[r2SCAN+rVV10] monoclinic La2N2S (space group C2/c): mass density = 5.94 g/cm³, energy relative to the most stable decomposition products = -53 meV per atom, cohesive energy of the solid = 6.07 eV atom⁻¹
[optB86b-vdW] hexagonal SrCu2 (space group P6/mmm): mass density = 5.46 g/cm³, energy relative to the most stable decomposition products = -2 meV per atom, density of states at the Fermi energy = 0.37 per eV per atom
[r2SCAN+U] orthorhombic RaPtS2 (space group Cmcm): mass density = 7.33 g/cm³, energy relative to the most stable decomposition products = 61 meV per atom
[r2SCAN+U] monoclinic Cu(BrO3)2 (space group P21): mass density = 4.13 g/cm³, energy relative to the most stable decomposition products = 123 meV per atom
[r2SCAN+U] Ca2NiWO6 (space group Fm-3m): mass density = 5.90 g/cm³, energy relative to the most stable decomposition products = 106 meV per atom
[r2SCAN] FeSi-type ruthenium monosilicide (space group P213): mass density = 8.24 g/cm³, energy relative to the most stable decomposition products = -77 meV per atom, cohesive energy of the solid = 6.14 eV atom⁻¹; vs expt.: density 8.3 g/cm³ (cubic, T^4)
[r2SCAN] orthorhombic Sc3ReO (space group Cmcm): mass density = 6.91 g/cm³, energy relative to the most stable decomposition products = 94 meV per atom, cohesive energy of the solid = 5.80 eV atom⁻¹, density of states at the Fermi energy = 0.43 per eV per atom
[r2SCAN+rVV10] monoclinic Mg2RuSi2 (space group C2/m): mass density = 4.09 g/cm³, energy relative to the most stable decomposition products = 34 meV per atom, cohesive energy of the solid = 4.36 eV atom⁻¹, density of states at the Fermi energy = 0.36 per eV per atom
[r2SCAN+rVV10] rhombohedral Li12Mg6Ga (space group R-3): mass density = 1.28 g/cm³, energy relative to the most stable decomposition products = 36 meV per atom, cohesive energy of the solid = 1.80 eV atom⁻¹, density of states at the Fermi energy = 0.34 per eV per atom
[r2SCAN] orthorhombic Y3O4Cl (space group Cmcm): mass density = 4.48 g/cm³, energy relative to the most stable decomposition products = 13 meV per atom, cohesive energy of the solid = 6.83 eV atom⁻¹
[r2SCAN] triclinic MnTaO4 (space group P-1): mass density = 7.55 g/cm³, energy relative to the most stable decomposition products = 0 meV per atom, cohesive energy of the solid = 6.43 eV atom⁻¹
[r2SCAN] orthorhombic Sr2Ga2S5 (space group Pbca): mass density = 3.71 g/cm³, energy relative to the most stable decomposition products = 7 meV per atom, cohesive energy of the solid = 4.28 eV atom⁻¹